Formula  Symmetry  Functional  Result
La$_3$Sb$_2$O  Pnma  r²SCAN+rVV10  5p-projected electron count per Sb site in the occupied bands 3.8; Sb 5p-band center vs. E$_F$ (occupied states) -2.39 eV; 2p-projected electron count per O site in the occupied bands 4.7; O 2p-band center vs. E$_F$ (occupied states) -5.06 eV
DySc2In3Te6  C2/m  r²SCAN+rVV10  Fermi-level density of states g(E$_F$) in the presence of SOC 0.11 per eV per atom
K$_2$Mg$_5$In$_3$  I4/mmm  r²SCAN  5s-projected local density of states at the Fermi level per eV per indium atom 0.035; 5p-projected local density of states at the Fermi level per eV per indium atom 0.78
Rb$_2$SrZn$_2$S$_4$  C2/m  r²SCAN+rVV10  average electron effective mass 0.31 m_e